When a Mo self-adatom on Mo(110) with 25 at.% Sb in the outermost layer is calculated with r2SCAN+rVV10 (remark: the added element's arrangement is assumed), the ΔE_ex (exchange with a surface atom) is -2.638 eV.
We ran ωB97M-V//r2SCAN+rVV10 on the reaction O-Hf(MeCp)2(OMe)* + H2S → O-Hf(MeCp)2(SH)* + MeOH (co-reactant's ligand exchange; following O-H* + Hf(MeCp)2Me(OMe) → O-Hf(MeCp)2(OMe)* + CH4; the grafted Hf is bonded to one O of the surface) on α-cristobalite SiO2(101) with 4.9 single silanols per nm² (1.63 nm² cell) (remark: r2SCAN+rVV10 missed its lab check on barriers; a higher saddle may lie on the way) and found that its activation barrier from the adsorbed state is 1.23 eV, its ΔE‡ measured from the infinitely separated reactants is 0.78 eV, its reverse barrier from the adsorbed products is 1.11 eV and its overall activation energy, largest rise from any state to a later one, with desorption included is 1.23 eV.
We ran optB88-vdW//rev-vdW-DF2 on cyclo[CCCH₂CH₂CCHCHCH₂]* → cyclo[CCCH₂CHCCHCHCH₂]* + H* on Rh(211) (remark: the same calculation in rev-vdW-DF2 missed its lab check) and found that its E_a from the adsorbed reactant is 0.69 eV.
When an ordered monolayer of the amine C18H39N (R-NH2 → RNH2*, R = octadecyl) on pristine (100) facet of Cu (3.94 molecules per nm², 1 per cell) is calculated with r2SCAN+rVV10 on rev-vdW-DF2 geometries (remark: not checked against measurements), the per-molecule reaction energy ΔE_r (from the uncoated surface and gaseous reactant, ΔE_r < 0 favorable) is -2.37 eV and the bare-substrate work function is 4.66 eV.
When the gas-phase electron-impact dissociative ionization e + GaH(PH₃) → Ga(PH₃)⁺ + H + 2e is calculated with r2SCAN-D4//ωB97X-D3(BJ) (remark: not checked against measurements), the thermodynamic threshold energy at 0 K is 8.26 eV.
When PbPt (space group P6₃/mmc, #194) (r2SCAN structure) is calculated with DFT-HSE06, the average Fermi velocity is 11.8 ×10⁵ m/s.
When the etch step (*Si)GeCl3 + H(g) → *Si• + GeHCl3(g) (H• breaking the last Ge-Si back bond, from the Ge side) on Si(111), with one H on each top Si atom (1.15 nm² cell) is calculated with rev-vdW-DF2//r2SCAN+rVV10 (remark: r2SCAN+rVV10 missed its lab check on barriers; its electronic state is in doubt; semilocal DFT tends to lower or remove radicals' barriers; the saddle covers only a later part of the step), the forward activation energy, relative to the initial state (IS) is 0.25 eV and the overall energy barrier, desorption included (largest energy rise from any state to any later state) is 0.34 eV.
When near-interface regular Ge-Ge bond in GeO₂ on Ge(001) (1.1 Å into the Ge from interface 1, total charge 0, reaction: Ge-Ge + H2 → Ge-H + H-Ge) is calculated with r2SCAN + transition-state theory with a kT/h prefactor (remark: one path at one site in one model; not checked against measurements), the log10(k_reverse [s⁻¹]) at 125 °C, incl. ZPE is -4.5 and the log10(k_reverse [s⁻¹]) at 400 °C, incl. ZPE is 2.8.
We ran r2SCAN+rVV10 on perovskite DyAlO3 (stress-free, space group Pnma) (remark: not checked against measurements) and found that its Al effective coordination number is 6, its largest Al displacement magnitude u_max from ideal positions is 0.00 Å and its largest O displacement magnitude u_max from ideal positions is 0.45 Å.
When a complex of O-site S and Hf-site Sr (S_O–Sr_Hf) in monoclinic hafnium oxide (space group P2₁/c, #14) (charge +4, at a 3-fold site of O, C1 symmetry, local vibrational mode: the 2nd highest of 3, mainly a stretch of O-S) is calculated with HSE06 at r2SCAN's lattice (remark: its lab check passed, but had no case like this), the harmonic vibrational frequency is 948 1/cm.
When a Ga atom (bonded to 4 O; 3.58 Å from the defect) at an O vacancy (charge +2; the missing O was bonded to 1 In, 1 Ga and 1 Zn; nearest metals Ga at 2.0 Å, Zn at 2.1 Å, In at 2.3 Å, Ga at 2.6 Å and Ga at 3.3 Å) in reduced-density amorphous InGaZnO₄ (ρ = 5.53 g cm⁻³) is calculated with LAK on r2SCAN geometries (remark: such values missed their lab check; a learned potential made the glass; includes a lasting rearrangement of the glass), the ⁷¹Ga quadrupole coupling constant (C_Q) is 22.1 MHz.
When the gas-phase dissociative ionization e⁻ + GaMeF → GaF + CH3⁺ + 2 e⁻ is calculated with ωB97M-V//ωB97X-D3(BJ) (remark: not checked against measurements), the thermodynamic threshold energy at 0 K is 10.41 eV.
We ran r2SCAN + T-matrix and Boltzmann transport on interstitial B in zinc-blende AlAs (space group F-43m) (charge +1, no free-carrier scattering, 1e20 defects/cm³) (remark: this method missed its lab check on dopants that give free carriers; the defect's scattering is probably a little low) and found that its LTC at 300 K with a 20 nm boundary MFP is 6.78 W m⁻¹ K⁻¹, its LTC at 300 K with a 100 nm boundary MFP is 13.5 W m⁻¹ K⁻¹ and its LTC at 300 K with a 1000 nm boundary MFP is 21.9 W m⁻¹ K⁻¹.
When an O interstitial defect (Oᵢ) in hafnium nitride (HfN) (space group Fm3̄m, #225) (under 1 bar of O2, if no compound forms) is calculated with RPBE on rescaled r2SCAN geometries (remark: not checked against measurements), the log10 of the oxygen solubility (atoms per host atom) at 100 °C is -2.9, the log10 of the oxygen solubility (atoms per host atom) at 400 °C is -3.9 and the log10 of the oxygen solubility (atoms per host atom) at 800 °C is -4.4.
When an In atom (bonded to 5 O; 3.30 Å from the defect) at an O vacancy holding two H (charge +2; as one H on metal and a hydroxyl; the missing O was bonded to 3 In and 1 Zn; nearest metals Zn at 1.8 Å, In at 2.1 Å, In at 2.4 Å, In at 2.4 Å and Ga at 3.8 Å) in amorphous 2:1:1 indium-gallium-zinc oxide is calculated with HSE06 on r2SCAN geometries (remark: such values missed their lab check, which had only other elements; a learned potential made the glass), the ¹¹⁵In NQCC (C_Q) is 202 MHz.
When the reactant complex of the gas-phase abstraction MoH2Cp2 + Cl → MoHCp2 + HCl (doublet) is calculated with ωB97X-D3(BJ), the entropy minus the summed entropies of the isolated reactants, all at 1 bar and 298 K is -110.7 J/(mol K), the Mo–Cl bond length (additional bond between the reactants) is 2.97 Å, the Mayer bond index of the additional Mo–Cl bond joining the two reactants is 0.54, the sum of Hirshfeld charges on the atoms of the first reactant is 0.49 e and the spin density summed over the first reactant's atoms is 0.78.